Crystal	Symmetry	System	Method	Result
diamond cubic elemental silicon	Fd3̄m, No. 227	Oᵢ–Au(Si), charge 0, Cs symmetry, local vibrational mode: the 2nd highest of 2, mostly of atoms other than the defect's O	r²SCAN	share of the mode's kinetic energy (on a Si 1.63 Å from the defect's O) 0.49; share of the mode's kinetic energy (on a Si 1.62 Å from the defect's O) 0.43; share of the mode's kinetic energy (on the defect's O) 0.04
α-quartz silicon(IV) oxide	-	As(Si)–Al(Si), charge 0, C1 symmetry, local vibrational mode: the only one, mostly of atoms other than the defect's Al, in a phonon gap	r²SCAN	share of the mode's kinetic energy (on an O 1.80 Å from the defect's Al) 0.70; share of the mode's kinetic energy (on a nearby As) 0.13; share of the mode's kinetic energy (on a nearby O) 0.08